Crystal  Space group  Functional  Result
PbCd(CO3)2  No. 148  r2SCAN shifted to the HSE06 gap with spin–orbit coupling  ordinary index n_o at 589 nm (E ⊥ c) 1.95; index of refraction along c at a wavelength of 589 nm 1.75
KCoScCl6  No. 5  r2SCAN+U+rVV10  electric field gradient V_zz at K -0.89 ×10²¹ V/m²; η of the EFG at K 0.02; abs(C_Q) for K 1.30 MHz; highest pure quadrupole resonance frequency of potassium 0.650 MHz; electric field gradient V_zz at Co 8.21 ×10²¹ V/m²; η of the EFG at Co 0.16